low-density non-crystalline InGaZnO₄ (mass density 4.75 g/cm³), O atom (bonded to 2 In and 1 Zn at 1.97 to 2.15 Å), quenched structure 3, no defects by HSE06 on r2SCAN geometries (remark: such values missed their lab check; a learned potential made the glass) -> quadrupole coupling C_Q of ¹⁷O 6.71 MHz